Simulation summary

When BaAuP (barium gold phosphide) in I4$_1$md is calculated with GGA-PBEsol, the density is 8.228 g/cm³, the mean distance to the nearest neighbour is 2.788 Å, the lattice constant a is 4.424 Å, the lattice constant c is 15.07 Å and the mean distance from the Au site to its 3 nearest neighbours is 2.533 Å.

When ZnGa2SnAs4 in I-42m is calculated with r²SCAN, the density is 5.391 g/cm³, the mean distance to the nearest neighbour is 2.474 Å, the lattice constant a is 5.761 Å, the lattice constant c is 11.57 Å and the mean distance from the Ga site to its 4 nearest neighbours is 2.470 Å.

We ran r²SCAN on CoIn in Pm-3m and found that its density is 9.607 g/cm³, its mean distance to the nearest neighbour is 2.692 Å, its lattice constant a is 3.108 Å and its mean distance from the Co site to its 8 nearest neighbours is 2.692 Å.

We ran r²SCAN on RbAgSc2S4 in P-6m2 and found that its density is 3.904 g/cm³, its mean distance to the nearest neighbour is 2.714 Å, its lattice constant a is 3.793 Å, its lattice constant c is 14.05 Å and its mean distance from the Ag site to its 6 nearest neighbours is 2.831 Å.